DFT results

Calculations on Rb2CuAgZn2Se4 (C2/m) (-1.6% uniaxial strain along [100]) with DFT-PBEsol yield a computed VBM–CBM gap of 1.57 eV.

Calculations on ordered Ga1.5Al0.5Se0.5Te1.5S (Cm) with DFT-r2SCAN yield a mass per unit volume of 4.564 g/cc, a mean nearest-neighbour distance of 2.408 angstrom, an a of 13.12 angstrom, a b-axis lattice constant of 3.967 angstrom, a c of 11.67 angstrom and a β (conventional cell) of 114.1 deg.